4H-SiC in P63mc, B on C's site next to interstitial F, 4H polytype, charge -1, spin 1/2, on the quasi-cubic site of C, about Cs symmetry, nucleus: Si with 3 C at 1.88 to 1.90 Å and 1 B at 1.91 Å, 1.91 Å from the atom with the most spin by DD-PBE0 on HSE06 geometries (remark: this charge is never the stable one) -> net spin on the atom (in its Voronoi cell) 0.056 electrons
o-HfO2 in Pca21, No. 29, W on the Hf site, charge +1, spin 1/2, about C1 symmetry, nucleus: Hf with 7 O at 2.03 to 2.26 Å, 3.47 Å from the atom with the most spin by DD-PBE0 on HSE06 geometries (remark: the electron may be partly the host's own) -> net spin on the atom (in its Voronoi cell) 0.002 electrons